{"formula": "3C-SiC", "sg": "F4̄3m", "case": "manganese at the silicon position (Mn_{Si}), 3C polytype, charge -2, spin 5/2, about Td symmetry, nucleus: C with 3 Si at 1.82 Å and 1 Mn at 2.06 Å, 2.06 Å from the atom with the most spin, mean of 4 alike", "xc": "DD-PBE0 on HSE06 geometries", "A_iso(¹³C) [MHz]": -6.66, "¹³C anisotropic hyperfine parameter b (A∥ = a + 2b) [MHz]": 1.11, "spin-up minus spin-down electron count in the atom's Voronoi cell [electrons]": 0.044}
{"formula": "cubic diamond (C)", "case": "substitutional chromium (Cr_{C}), charge 0, spin 1, about Td symmetry, nucleus: C with 4 C at 1.54 to 1.56 Å, 2.96 Å from the atom with the most spin, mean of 12 alike", "xc": "HSE06", "A_iso(¹³C) [MHz]": -0.83, "¹³C anisotropic hyperfine parameter b (A∥ = a + 2b) [MHz]": 0.81, "spin-up minus spin-down electron count in the atom's Voronoi cell [electrons]": -0.001, "site-projected net spin of p character (PAW sphere) [electrons]": -0.002}
{"formula": "m-HfO₂", "case": "lanthanum at the hafnium position adjacent to carbon at the oxygen position (La_{Hf}–C_{O}), charge +2, spin 1/2, on the O site with 3 Hf at a mean 2.08 Å, about C1 symmetry, nucleus: C with 2 O at 1.40 to 1.42 Å and 2 Hf at 2.37 to 2.47 Å, part of the defect and with the most spin", "xc": "HSE06", "A_iso(¹³C) [MHz]": 104, "¹³C anisotropic hyperfine parameter b (A∥ = a + 2b) [MHz]": 67.6, "spin-up minus spin-down electron count in the atom's Voronoi cell [electrons]": 0.625, "net s-electron spin within the atom's projector augmented-wave sphere [electrons]": 0.026, "site-projected net spin of p character (PAW sphere) [electrons]": 0.339}